Compound; Case; Theory; Remark; Gain in potential energy (at 184 fs) [eV]
m-HfO2(-111) fluorinated to 18.3 F atoms/nm²; one impact of a neutral 25 eV Ne atom, normal incidence, aimed 0.1 Å from the highest Hf atom, on a line passing 0.54 Å from an F 1.8 Å above the top and 0.10 Å from an Hf at the top, slab at 0 K, depths below the host's highest atom, negative above it; r²SCAN molecular dynamics; one trajectory, not a mean; 9.46